{"formula": "Sr3Ca2Al5Sn", "sg": "P-6m2", "case": "119Sn Mössbauer spectrum", "xc": "r2SCAN", "isomer shift against CaSnO3 or SnO2 (Sn) [mm/s]": 2.00, "quadrupole splitting (Sn) [mm/s]": -0.13, "field gradient Vzz (Sn) [×10²¹ V/m²]": 1.60, "field gradient's asymmetry (Sn)": 0.00}
{"formula": "trigonal Au3Sn2", "sg": "P-3m1", "case": "119Sn Mössbauer parameters", "xc": "r2SCAN", "isomer shift against CaSnO3 or SnO2 (Sn) [mm/s]": 2.45, "quadrupole splitting (Sn) [mm/s]": -0.79, "field gradient Vzz (Sn) [×10²¹ V/m²]": 9.47, "field gradient's asymmetry (Sn)": 0.00}
{"formula": "monoclinic Sr2PbSnO6", "sg": "P21/c", "case": "119Sn Mössbauer parameters", "xc": "r2SCAN", "isomer shift against CaSnO3 or SnO2 (Sn) [mm/s]": 0.16, "quadrupole splitting (Sn) [mm/s]": -0.09, "field gradient Vzz (Sn) [×10²¹ V/m²]": 1.02, "field gradient's asymmetry (Sn)": 0.75}
{"formula": "HfNbSnB", "sg": "P-3m1", "case": "119Sn Mössbauer spectrum", "xc": "r2SCAN", "isomer shift against CaSnO3 or SnO2 (Sn) [mm/s]": 2.03, "quadrupole splitting (Sn) [mm/s]": 2.50, "field gradient Vzz (Sn) [×10²¹ V/m²]": -30.1, "field gradient's asymmetry (Sn)": 0.00}
{"formula": "L12 Pd3Sn", "sg": "Pm-3m", "case": "119Sn Mössbauer spectrum", "xc": "r2SCAN", "isomer shift against CaSnO3 or SnO2 (Sn) [mm/s]": 1.71, "quadrupole splitting (Sn) [mm/s]": 0.00}
{"formula": "KPu2SnCl8", "sg": "P2/m", "case": "119Sn Mössbauer spectrum", "xc": "r2SCAN", "isomer shift against CaSnO3 or SnO2 (Sn) [mm/s]": 4.38, "quadrupole splitting (Sn) [mm/s]": -0.50, "field gradient Vzz (Sn) [×10²¹ V/m²]": 6.02, "field gradient's asymmetry (Sn)": 0.01}
{"formula": "tetragonal Pd6SnBi2", "sg": "I4mm", "case": "119Sn Mössbauer parameters", "xc": "r2SCAN", "isomer shift against CaSnO3 or SnO2 (Sn) [mm/s]": 1.61, "quadrupole splitting (Sn) [mm/s]": 0.14, "field gradient Vzz (Sn) [×10²¹ V/m²]": -1.66, "field gradient's asymmetry (Sn)": 0.00}
{"formula": "Ca2Pd5Sn", "sg": "I4mm", "case": "119Sn Mössbauer spectrum", "xc": "r2SCAN", "isomer shift against CaSnO3 or SnO2 (Sn) [mm/s]": 1.56, "quadrupole splitting (Sn) [mm/s]": -0.55, "field gradient Vzz (Sn) [×10²¹ V/m²]": 6.61, "field gradient's asymmetry (Sn)": 0.00}
{"formula": "hexagonal Zr5Sn3B", "sg": "P63/mcm", "case": "119Sn Mössbauer parameters", "xc": "r2SCAN", "isomer shift against CaSnO3 or SnO2 (Sn) [mm/s]": 1.73, "quadrupole splitting (Sn) [mm/s]": 1.23, "field gradient Vzz (Sn) [×10²¹ V/m²]": -13.6, "field gradient's asymmetry (Sn)": 0.76}
{"formula": "KSnVTe4", "sg": "Pm", "case": "119Sn Mössbauer spectrum", "xc": "r2SCAN+rVV10", "isomer shift against CaSnO3 or SnO2 (Sn) [mm/s]": 2.02, "quadrupole splitting (Sn) [mm/s]": 0.06, "field gradient Vzz (Sn) [×10²¹ V/m²]": -0.74, "field gradient's asymmetry (Sn)": 0.29}
{"formula": "cubic YPdPtSn", "sg": "F-43m", "case": "119Sn Mössbauer parameters", "xc": "r2SCAN", "isomer shift against CaSnO3 or SnO2 (Sn) [mm/s]": 1.60, "quadrupole splitting (Sn) [mm/s]": 0.00}
{"formula": "Sn2BiSb2", "sg": "R-3m", "case": "119Sn Mössbauer spectrum", "xc": "r2SCAN+rVV10", "isomer shift against CaSnO3 or SnO2 (Sn) [mm/s]": 2.54, "quadrupole splitting (Sn) [mm/s]": 0.19, "field gradient Vzz (Sn) [×10²¹ V/m²]": -2.27, "field gradient's asymmetry (Sn)": 0.00}
{"formula": "Ca2InSnN", "sg": "P4/mmm", "case": "119Sn Mössbauer spectrum", "xc": "r2SCAN", "isomer shift against CaSnO3 or SnO2 (Sn) [mm/s]": 2.03, "quadrupole splitting (Sn) [mm/s]": 1.71, "field gradient Vzz (Sn) [×10²¹ V/m²]": -20.6, "field gradient's asymmetry (Sn)": 0.00}
{"formula": "tetragonal AgCuHgSnS4", "sg": "I-4", "case": "119Sn Mössbauer parameters", "xc": "r2SCAN", "isomer shift against CaSnO3 or SnO2 (Sn) [mm/s]": 1.58, "quadrupole splitting (Sn) [mm/s]": 0.02, "field gradient Vzz (Sn) [×10²¹ V/m²]": -0.27, "field gradient's asymmetry (Sn)": 0.00}
{"formula": "orthorhombic Sr2InSnSe5", "sg": "Cmc21", "case": "119Sn Mössbauer parameters", "xc": "r2SCAN+rVV10", "isomer shift against CaSnO3 or SnO2 (Sn) [mm/s]": 2.79, "quadrupole splitting (Sn) [mm/s]": 0.44, "field gradient Vzz (Sn) [×10²¹ V/m²]": -5.19, "field gradient's asymmetry (Sn)": 0.33}
{"formula": "orthorhombic NiSnGe", "sg": "Pnma", "case": "119Sn Mössbauer parameters", "xc": "r2SCAN", "isomer shift against CaSnO3 or SnO2 (Sn) [mm/s]": 1.90, "quadrupole splitting (Sn) [mm/s]": -0.29, "field gradient Vzz (Sn) [×10²¹ V/m²]": 3.42, "field gradient's asymmetry (Sn)": 0.31}
{"formula": "orthorhombic Rh2SnSb", "sg": "Pmn21", "case": "119Sn Mössbauer parameters", "xc": "r2SCAN", "isomer shift against CaSnO3 or SnO2 (Sn) [mm/s]": 1.72, "quadrupole splitting (Sn) [mm/s]": -0.94, "field gradient Vzz (Sn) [×10²¹ V/m²]": 10.4, "field gradient's asymmetry (Sn)": 0.74}
{"formula": "triclinic NaCeSn2Cl8", "sg": "P-1", "case": "119Sn Mössbauer parameters", "xc": "r2SCAN", "isomer shift against CaSnO3 or SnO2 (Sn) [mm/s]": 4.12, "quadrupole splitting (Sn) [mm/s]": 0.90, "field gradient Vzz (Sn) [×10²¹ V/m²]": -10.8, "field gradient's asymmetry (Sn)": 0.16}
{"formula": "Ca2Ni4Ga3Sn", "sg": "P-4m2", "case": "119Sn Mössbauer spectrum", "xc": "r2SCAN", "isomer shift against CaSnO3 or SnO2 (Sn) [mm/s]": 1.71, "quadrupole splitting (Sn) [mm/s]": 0.77, "field gradient Vzz (Sn) [×10²¹ V/m²]": -9.33, "field gradient's asymmetry (Sn)": 0.00}
{"formula": "orthorhombic Au6SnSb2", "sg": "Fdd2", "case": "119Sn Mössbauer parameters", "xc": "r2SCAN", "isomer shift against CaSnO3 or SnO2 (Sn) [mm/s]": 2.16, "quadrupole splitting (Sn) [mm/s]": -1.77, "field gradient Vzz (Sn) [×10²¹ V/m²]": 20.4, "field gradient's asymmetry (Sn)": 0.56}
{"formula": "monoclinic NiPtSn", "sg": "P21/m", "case": "119Sn Mössbauer parameters", "xc": "r2SCAN", "isomer shift against CaSnO3 or SnO2 (Sn) [mm/s]": 1.46, "quadrupole splitting (Sn) [mm/s]": 0.55, "field gradient Vzz (Sn) [×10²¹ V/m²]": -6.53, "field gradient's asymmetry (Sn)": 0.39}
{"formula": "rhombohedral Na3In3SnO8", "sg": "R-3m", "case": "119Sn Mössbauer parameters", "xc": "r2SCAN", "isomer shift against CaSnO3 or SnO2 (Sn) [mm/s]": 0.30, "quadrupole splitting (Sn) [mm/s]": -0.45, "field gradient Vzz (Sn) [×10²¹ V/m²]": 5.45, "field gradient's asymmetry (Sn)": 0.00}
{"formula": "trigonal RbYSnCl6", "sg": "P312", "case": "119Sn Mössbauer parameters", "xc": "r2SCAN+rVV10", "isomer shift against CaSnO3 or SnO2 (Sn) [mm/s]": 4.38, "quadrupole splitting (Sn) [mm/s]": -0.13, "field gradient Vzz (Sn) [×10²¹ V/m²]": 1.52, "field gradient's asymmetry (Sn)": 0.00}
{"formula": "orthorhombic CaAuSn", "sg": "Imm2", "case": "119Sn Mössbauer parameters", "xc": "r2SCAN", "isomer shift against CaSnO3 or SnO2 (Sn) [mm/s]": 1.85, "quadrupole splitting (Sn) [mm/s]": -1.15, "field gradient Vzz (Sn) [×10²¹ V/m²]": 13.9, "field gradient's asymmetry (Sn)": 0.02}